DFT results

Calculations on a slab model of the (110) surface of TiFeSb (about 8 Å thick, with Zn for the outermost Ti) with DFT-LDA (remark: doubtful) yield a work function Φ of 4.5 eV.

With GGA-PBE, we obtain for the (11-20) surface plane of TiMoC (P3m1) (7.5 Å film) a work function Φ of 3.4 eV.